{"formula": "a-InGaZnO4 (low density, 4.75 g/cc)", "case": "O atom (bonded to 2 In and 2 Zn; 3.76 Å from the defect) at interstitial H (charge -1; as H on metal; nearest metals In at 1.9 Å, Zn at 1.9 Å, In at 2.3 Å, Ga at 3.1 Å and In at 3.3 Å)", "xc": "LAK on r2SCAN geometries", "remark": "such values missed their lab check; a learned potential made the glass; usually not the lowest form at this charge; includes a lasting rearrangement of the glass; the sign means little, as η is near 1", "quadrupole coupling C_Q of ¹⁷O [MHz]": -2.92}
{"formula": "amorphous SiO2 with 4.1 OH per nm²", "case": "HfCl4 adsorbed on a full inhibitor layer of CF3COOH (bound by CF3COOH + OH* → C2O2F3* + H2O; 3.4 per nm²), 1.45 nm² cell", "xc": "transition-state theory on HSE06-D3(BJ)//r2SCAN+rVV10", "remark": "not checked against measurements; one patch of a glass that a learned potential made; the slab has a lower form; with estimated vibrations", "Arrhenius activation energy of molecular desorption (250 °C) [eV]": 0.62, "log10 of the rate constant of molecular desorption in s⁻¹ (150 °C)": 10.5, "log10 of the rate constant of molecular desorption in s⁻¹ (250 °C)": 11.9, "log10 of the rate constant of molecular desorption in s⁻¹ (350 °C)": 12.8}